DFT results

* bare Si(001)-2×1 surface, reaction AsH3(g) → AsH2* + H* (dissociative adsorption) at the two atoms of one dimer (bare Si and bare Si), 2.36 nm² surface cell: r2SCAN+rVV10 (remark: not checked against measurements) adsorption energy before reaction (negative if bound) -1.01 eV, reaction energy (from the separated reactants to the product) -2.53 eV
* α-cristobalite SiO2(101) with 4.9 single Si-OH groups per nm², reaction O-SiH(NMe2)2* + H → O-SiH(NMe2)(NMeCH2)* + H2 (hydrogen abstraction by a radical; following O-H* + SiH(NMe2)3 → O-SiH(NMe2)2* + HNMe2; the grafted Si is bonded to one O of the surface), 1.63 nm² surface cell: r2SCAN+rVV10 (remark: not checked against measurements) adsorption energy before reaction (negative if bound) -0.06 eV, reaction energy (from the separated reactants to the separated products) -0.45 eV, reaction energy (from the separated reactants to the separated products, at the best site found) -0.63 eV, reaction energy (from the separated reactants to the adsorbed products, before desorption) -0.49 eV, desorption energy of the gaseous product 0.04 eV